- A15 Mo₃Pt, Al on the Pt site (AlPt), substitution level 1/8: GAM N(E) within ~0.4 eV of E_F 0.961 states/eV per atom